Simulation summary

When CmCl3 [P63/m, No. 176] is calculated with DFT-r2SCAN, the closest curium–chlorine separation is 2.87 Å.
When Na5CuO2S [P4/mmm, No. 123] is calculated with DFT-r2SCAN, the minimum Cu–O interatomic distance is 1.78 Å, the minimum Na–O interatomic distance is 2.26 Å and the minimum Na–S interatomic distance is 2.98 Å.
We ran DFT-r2SCAN on CsBiO2 [C2/c, No. 15] and found that its minimum Bi–O interatomic distance is 2.08 Å and its minimum Cs–O interatomic distance is 3.00 Å.
We ran DFT-r2SCAN on Lu2O2S (lutetium oxysulphide) [P-3m1, No. 164] and found that its minimum Lu–O interatomic distance is 2.21 Å and its minimum Lu–S interatomic distance is 2.81 Å.